Calculated properties

## α-quartz SiO2 (P3_221), Hf_Si-Cu_i pair, charge +2, spin 1/2, about C1 symmetry, nucleus: Cu with 4 O at 1.89 to 2.24 Å, part of the defect and with the most spin
HSE results
remark: not checked against measurements
⁶³Cu quadrupole coupling constant C_Q: -78.7 MHz
asymmetry of the EFG tensor: 0.88

## c-boron nitride, Cu-for-B substitution, charge 0, spin 1, about C2v symmetry, nucleus: Cu with 4 N at 1.79 to 1.82 Å, part of the defect and with the most spin
PBEsol on HSE06 geometries results
remark: not checked against measurements
⁶³Cu quadrupole coupling constant C_Q: -73.3 MHz

## alpha-Al2O3 (R-3c), Ca_Al-Cu_i pair, charge +2, spin 1, about C1 symmetry, nucleus: Cu with 6 O at 1.87 to 1.92 Å and 1 Al at 2.27 Å, part of the defect and with the most spin
r2SCAN on HSE06 geometries results
remark: not checked against measurements
⁶³Cu quadrupole coupling constant C_Q: 12.4 MHz

## monoclinic HfO2 (P21/c), Mg on Hf's site next to interstitial Cu, charge +2, spin 1/2, about C1 symmetry, nucleus: Cu with 4 O at 1.81 to 1.84 Å, 1 Mg at 2.49 Å and 1 Hf at 2.65 Å, part of the defect, 3.57 Å from the atom with the most spin
PBEsol on HSE06 geometries results
remark: not checked against measurements
⁶³Cu quadrupole coupling constant C_Q: 54.8 MHz